At the PET-MAD-S 1.6 (machine-learned potential) level, zinc-blende InP (F-43m) (-1.5% biaxial strain in the (110) plane) shows a strain energy per atom of 4.472 meV per atom and a ⟨σ_∥⟩ (tension positive) of -1.881 GPa.

According to PET-OMat-S (machine-learned potential), GaAlP2 (P-4m2) (-1.5% uniaxial strain along [100]) has a strain energy per atom of 1.913 meV per atom and a uniaxial normal stress (compression negative) of -1.967 GPa.

According to PBEsol, BaCaAs2 (P-6m2, no. 187) (ε_[1-100] = +2%, uniaxial) has a strain energy per atom of 2.108 meV per atom and a uniaxial normal stress (compression negative) of 1.149 GPa.

At the PBEsol level, InAl3P2As2 (R3m, no. 160) (biaxially strained by -1% in the (0001) plane) shows a strain energy per atom of 2.301 meV per atom and a ⟨σ_∥⟩ (tension positive) of -1.636 GPa.

At the PBEsol level, MgZn2SeTe2 (P3m1) (+2.4% uniaxial strain along [0001]) shows a strain energy per atom of 3.462 meV per atom and a uniaxial normal stress (compression negative) of 1.754 GPa.

At the PBEsol level, InGa2AlSb2As2 (Cm, no. 8) (uniaxial [001] strain of -3%, laterally clamped) shows a strain energy per atom of 8.291 meV per atom and a uniaxial normal stress (compression negative) of -3.344 GPa.

According to LDA, corundum-type diindium trioxide (biaxially strained by -1.5% in the (11-20) plane) has a strain energy per atom of 4.488 meV per atom and a ⟨σ_∥⟩ (tension positive) of -3.888 GPa.

According to CHGNet 0.3.0 (machine-learned potential), BeZnSe2 (P-4m2) (+1% uniaxial strain along [001]) has a strain energy per atom of 0.309 meV per atom and a uniaxial normal stress (compression negative) of 0.460 GPa.